The recoil ejection of Cl from the surface of rearranged form of bare monoclinic HfO2(001), then modified (added HCl: 0.9 per nm²) (Cl knocked outward at 0° to the surface normal, starting 0.86 Å below the highest atom, 2 Cl-Hf bonds to the substrate, 1.06 nm² supercell at 0 K) was studied in r²SCAN (remark: not checked against measurements), where its energy cost of removing a neutral chlorine atom with all atomic positions fixed equals 5.91 eV.